Computed values

| Formula | Space group | Case | Functional | Remark | Result |
|---|---|---|---|---|---|
| aqueous conversion of [NbO(O2)(OH)2(H2O)2]⁻ (distorted pentagonal bipyramidal, singlet, ligand bound by 2 O) to [NbO(O2)(OH)2(H2O)]⁻ (octahedral, singlet, ligand bound by 2 O) | - | balanced by liquid water; ligand, in any protonation state: peroxide | PBE0-D3(BJ)/SMD//B3LYP-D4 with no outer waters | not checked against measurements | ΔG°(25 °C) -11.4 kJ/mol |
| amorphous SiO₂ on an amorphous InGaZnO₄ substrate (structural model 2) | - | model's only O atom bonded to three In in the amorphous InGaZnO4 in a stack | PBEsol on HSE06 geometries | atoms' shifts narrowly missed their lab check; one small model of the interface | initial-state contribution to the O 1s binding-energy shift, measured from the mean line inside amorphous InGaZnO₄ -0.29 eV |
| BP (boron phosphide) | F-43m, cubic | interstitial-type Frank partial dislocation, Burgers vector 1/3⟨111⟩, line along ⟨110⟩, fault plane (111), core structure: 5/7 ring, with every atom fourfold, dipole array with cores 16 Å apart | dielectric-dependent r2SCAN hybrid on r2SCAN geometries | the same calculation in HSE06 missed its lab check; the cell has little or no gap, so it may not be converged; an electronic state is unsure | E_HOMO − E_VBM(bulk) over both dislocation cores, with bulk E_g = 2.0 eV 0.50 eV; lowest unoccupied level relative to the bulk VBM (over both cores, bulk band gap 2.0 eV) 1.06 eV |
| a free-standing (-111) film of 5 cation layers cut from monoclinic (P21/c) ZrO2 | - | with 4 H2O taken up on each face per 44 Å² cell | PBEsol on r2SCAN+rVV10 geometries | the same calculation in r2SCAN+rVV10 missed its lab check | surface energy per unit area (mean of both faces, relative to the crystal and free H2O at 0 K) -0.50 J m⁻²; integral adsorption energy per H₂O, starting from the uncovered film (negative for exothermic uptake) -1.093 eV |
| 4H-SiC (P63mc) with a substitutional In concentration of 3.0×10²¹/cm³ (6.25% of C lattice sites) | - | periodically repeated neutral dopants, h site coordinated by 4 Si, r2SCAN lattice constants of the pristine host, site symmetry 3m, no SOC | HSE06 on r2SCAN geometries | not checked against measurements | calculated E_C − E_V of the undoped host 3.137 eV |
| low-density non-crystalline InGaZnO₄ (mass density 4.75 g/cm³) | - | O atom (bonded to 2 In and 1 Ga; to 1 In, 1 Ga and 1 Zn without the defect; 3.41 Å from the defect) at an O vacancy holding one H (charge -1; as H on metal; the missing O was bonded to 1 In, 1 Ga and 1 Zn; nearest metals Zn at 1.6 Å, Ga at 2.0 Å, In at 2.5 Å, Ga at 3.2 Å and Zn at 3.7 Å) | HSE06 on r2SCAN geometries | such values missed their lab check; a learned potential made the glass; metals trap two of the electrons, and in HSE06 such forms are almost never as stable as charge +1 | ¹⁷O QCC (C_Q) 5.35 MHz |
| reaction cyclo[CCHCHCHCHCH]* → CHCHCHCHCHC* on Al-terminated γ-TiAl(110) | - | - | optB88-vdW//rev-vdW-DF2 | not checked against measurements | Δ_rE for separately adsorbed species -0.28 eV |
| a-InGaZnO (In:Ga:Zn = 3:1:2) with one O atom replaced by N | - | - | DD-PBE0 | a learned potential made the glass; not checked against measurements, and a related check on crystals missed | spread (1σ) of the +1/-1 defect transition level over sites 0.23 eV; standard deviation of ε(+1/-1) − E_VBM across sites 0.26 eV |
| LaNi₂Si | R-3m, rhombohedral | geometry optimized at the r²SCAN level | PBEsol | - | average Fermi velocity 5.44 ×10⁵ m/s |
| amorphous Al2O3 with 7.2 OH per nm² | - | reaction O-[C4H12NSi]* + MoO2Br2 → O-MoOBr2(O[C4H12NSi])* at a full inhibitor layer of bis(dimethylamino)dimethylsilane (bound by SiMe2(NMe2)2 + H* → SiC4H12N* + C2H7N; 1.8 per nm²), 1.11 nm² cell, gas at 10 Pa | transition-state theory on HSE06-D3(BJ)//r2SCAN+rVV10 | not checked against measurements; from a constrained structure, not a true saddle; one patch of a glass that a learned potential made; the slab has a lower form; with estimated vibrations | log10 of the rate constant from the adsorbed state in s⁻¹ at 400 °C -7.0 |
| isolated S⁰–Cl⁰ atom pair | - | lowest electronic state located, positive if the negative end points away from Cl | scalar-relativistic r2SCAN | - | μ at 0.45 Å separation 0.22 D; μ at 0.5 Å separation 0.22 D; μ at 0.6 Å separation 0.31 D; μ at 0.7 Å separation 1.18 D; μ at 0.8 Å separation 1.08 D; μ at 0.9 Å separation 1.06 D |
| SiON wet-etch step in which HF cleaves the Si-O bond of the model cluster Si(NH₂)₂(OH)-OSiH₃ in water | - | with 3 extra explicit water molecules and 1 M etchant, via an associative route | ωB97M-V/C-PCM//B3LYP-D4 | this method missed its lab check | Int3 adduct free energy vs. free reactants (25 °C) -43.6 kJ/mol; G_rel (TS4, Si-F formation, 25 °C, zero at separated reactants) -10.5 kJ/mol; Gibbs free energy change from the separated reactants to the fourth intermediate (an adduct) at 25 °C -62.1 kJ/mol; Gibbs energy at 25 °C of the fifth transition state, in which the silicon–oxygen bond breaks, measured from the separate reactants 9.1 kJ/mol; product-complex free energy at 25 °C, referenced to the free reactants -33.3 kJ/mol |